First-principles data

Crystal & Space group & System & Theory & Remark & Result \\
\hline
pristine Ta(110) & - & C atom (in C4F2; bonded to F and C, and to 3 Ta of the surface) of reacted hexafluorobutadiene (split into 4 × F (on Ta) and C4F2 (on Ta)), at a coverage of 0.81/nm² & r2SCAN+rVV10 & other products may be lower & carbon–fluorine bond length 1.38 Å; r(C-C) 1.42 Å; smallest r(C–Ta) to a substrate atom 2.21 Å; longest C–Ta bond length to the surface 2.36 Å; z − z(top heavy atom of the adsorbate-free surface) 1.6 Å \\
cubic C1 Zr1 & Fm-3m, cubic & solute In atoms, Δμi ≤ 0 and vacancy E_f ≥ 0 as the only bounds on the rich limits, no limits from other compounds & RPBE on r2SCAN geometries & the same calculation in r2SCAN missed its lab check & equilibrium Ea for C-vacancy-assisted diffusion from the ground-state site, Zr-rich 3.04 eV; equilibrium activation energy Q for diffusion via C vacancies in the C-rich limit, measured from its lowest-energy site 5.42 eV \\
arsenic vacancy (V_As) close to the interface of indium-terminated InAs(001) with HfO2 & - & interface 1, upper (001) surface of InAs, cation-terminated, adjoining HfO2: site 1.9 Å within InAs, bonded to 4 In & HISS & one site in one model; a metastable level in HSE06; not converged with the cell's size; the same calculation in HSE06 missed its lab check & (+2/+1) charge transition level above the VBM of InAs 0.22 eV \\
HfF4 surface with (100) orientation & - & top Hf atom (originally bonded to 6 F) carrying 4 OiPr (the surface has 4 F fewer), cell area 1.52 nm² & r2SCAN+rVV10 & a state may be metastable & QTAIM charge of the Hf atom 2.71 e; total net charge on the ligands (Bader) -2.36 e; Δz of the Hf atom (positive outward) 1.74 Å; smallest bond length linking the hafnium atom to the surface 2.21 Å; number of surface bonds retained by the Hf atom 2 \\
polar Pca2₁ HfO2 with cation-site fractions of 6.25% Y and 6.25% Ta & - & film orientation (001), biaxial strain +2%, one Hf28Y2Ta2O64 SQS, switching path: uniform, polar ↔ spacer layer swap & DFT-LDA & the same calculation in r2SCAN+rVV10 missed its lab check; real films switch at far lower fields & intrinsic switching field from the maximum slope of the energy path, forward 23.6 MV/cm; backward intrinsic coercive field (maximum-slope estimate from the switching path) 29.2 MV/cm \\
one fluorine atom on free-standing monolayer hexagonal BN with a Stone–Wales defect & - & at the permeation transition state, relaxed defect with two inequivalent sides, one labeled upper & r2SCAN+rVV10 & bonds of the sheet break open; the atom heals the defect & net magnetic moment 1 μB \\
BP (F-43m) with S on 3.12% of the P sites (1.3×10²¹ cm⁻³) & - & periodic array of neutral dopants, at the undoped r2SCAN lattice & r2SCAN meta-GGA & the same calculation in HSE06 missed its lab check & optical effective mass change with SOC relative to the value without SOC (undoped host, rigid bands, equal electron count) 0.0 % \\
Si & P63/mmc & hexagonal-diamond structure, in shear on (0001) along [1-100], other stresses relaxed & r2SCAN meta-GGA & - & E_strain at shear strain γ = 1.4% 0.7 meV per atom; E_strain at shear strain γ = 3.5% 4.2 meV per atom; E_strain at shear strain γ = 7% 16.6 meV per atom; E_strain at shear strain γ = 10.5% 37.2 meV per atom; E_strain at shear strain γ = 14% 65.6 meV per atom; E_strain at shear strain γ = 17.5% 101.0 meV per atom \\
Si3Ge (space group P-4m2) in which Sn replaces 1.04% of the Si atoms (3.8×10²⁰ cm⁻³) & - & chemically ordered alloy, neutral supercell dopants, site coordinated by 2 Si + 2 Ge, host r2SCAN lattice constants, mm2 site symmetry, SOC neglected & LAK on r2SCAN geometries & not checked against measurements; another form is close in energy, and other methods may prefer it & v_doped/v_undoped (conduction band velocity, supercell folding corrected, at the filling level for one electron per dopant) 1; conduction-band unfolding weight at the nominal Fermi energy for one electron per impurity 99 %; Sn-derived fraction of the conduction band (CB) at the nominal Fermi level for one electron per impurity 0.8 %; pre-doping CB weight on the replaced atom at EF for 1 e⁻ per dopant 0.7 % \\
single oxygen vacancy flanked by 2 N that substitute for 2 O, near the interface of amorphous Al2O3 on amorphous SiO2 & - & in the amorphous Al2O3, 1.2 Å away from interface 1 & TASK & one site in one model; includes a wider rearrangement of the stack; an unsure charge correction; the same calculation in HSE06 missed its lab check & (0/-1) charge transition level above the VBM of amorphous Al2O3 3.59 eV; (-1/-2) charge transition level above the VBM of amorphous Al2O3 4.09 eV; (-2/-4) charge transition level above the VBM of amorphous Al2O3 4.24 eV \\
reactant complex of the gas-phase ligand exchange Cu(acac)2 + AlI3 → Cu(acac)I + Al(acac)I2 & - & doublet; acac: acetylacetonate & PW6B95-D3(BJ)//ωB97X-D3(BJ) & not checked against measurements & H(298 K) − ΣH(free reactants, 298 K) -156.0 kJ mol⁻¹ \\
the aqueous reaction HF + Ge(OH)(OGeOH) → GeF(OH) + Ge(OH)2 & - & undissociated molecules at 1 mol/L in pure water, no explicit solvent & LC-ωPBE-D3(BJ)/SMD//B3LYP-D4 & checked against only a few measurements; the continuum hydrates HF too weakly & ΔG at 25 °C -39.9 kJ mol⁻¹ \\